Simulation summary

r2SCAN+rVV10 gives C$_8$H$_{18}$N$_4$O$_3$ [C2/c] an average Bader charge of C of 0.50 e, an average Bader charge of H of 0.14 e, an average Bader charge of O of -1.17 e and an average Bader charge of N of -0.76 e. r2SCAN predicts that Al$_4$Pt$_3$Sr$_2$Ge [P$\bar{4}$m2] has an average Bader charge of Sr of 1.40 e, an average Bader charge of Pt of -2.79 e, an average Bader charge of Al of 1.72 e and an average Bader charge of Ge of -1.29 e. r2SCAN predicts that AuNi$_2$Mo [P4/mmm] has an average Bader charge of Mo of 0.55 e, an average Bader charge of Ni of -0.12 e and an average Bader charge of Au of -0.32 e. r2SCAN+rVV10 gives (C$_6$H$_6$O$_2$)(C$_{10}$H$_2$N$_4$) [P$\bar{1}$] an average Bader charge of C of 0.34 e, an average Bader charge of H of 0.24 e, an average Bader charge of O of -1.22 e and an average Bader charge of N of -1.25 e. r2SCAN gives Ga$_2$Mg$_4$Sr [Cmmm] an average Bader charge of Sr of 1.35 e, an average Bader charge of Mg of 0.81 e and an average Bader charge of Ga of -2.29 e. r2SCAN+rVV10 predicts that C$_{13}$H$_{11}$Cl$_2$N$_2$Sb [P2$_1$/m] has an average Bader charge of N of -1.37 e, an average Bader charge of H of 0.09 e, an average Bader charge of C of 0.12 e, an average Bader charge of Sb of 1.54 e and an average Bader charge of Cl of -0.70 e. r2SCAN+rVV10 gives Sr2InSe4 [P-1] an average Bader charge of Sr of 1.53 e, an average Bader charge of In of 1.11 e and an average Bader charge of Se of -1.04 e. r2SCAN+U predicts that CsK2CrO4 [I-42m] has an average Bader charge of Cs of 0.85 e, an average Bader charge of K of 0.85 e, an average Bader charge of Cr of 2.07 e and an average Bader charge of O of -1.16 e. r2SCAN gives Ru$_6$Ca$_4$O$_{19}$ [I23] an average Bader charge of Ca of 1.65 e, an average Bader charge of Ru of 2.13 e and an average Bader charge of O of -1.02 e. r2SCAN gives RhSr$_2$K$_3$O$_6$ [C2/m] an average Bader charge of K of 0.81 e, an average Bader charge of Sr of 1.56 e, an average Bader charge of Rh of 1.74 e and an average Bader charge of O of -1.22 e. r2SCAN gives PtNiCa$_2$P$_2$ [Pmc2$_1$] an average Bader charge of Ca of 1.42 e, an average Bader charge of Ni of -0.20 e, an average Bader charge of Pt of -0.91 e and an average Bader charge of P of -0.87 e. r2SCAN gives Zn$_5$ScY$_4$ [P4/mmm] an average Bader charge of Y of 1.48 e, an average Bader charge of Sc of 1.44 e and an average Bader charge of Zn of -1.47 e.